{"compound": "CsCl-type MgPd", "space_group": "Pm-3m, no. 221", "system": "under uniaxial strain of +2% in the [001] direction", "method": "r2SCAN", "lowest optical phonon at the zone centre (negative if imaginary) [cm⁻¹]": 245.3}
{"compound": "rhombohedral ordered Mg0.5Cd0.5S", "space_group": "R3m, no. 160", "method": "PET-MAD-S 1.6 (machine-learned potential)", "lowest optical phonon at the zone centre (negative if imaginary) [cm⁻¹]": 62.96}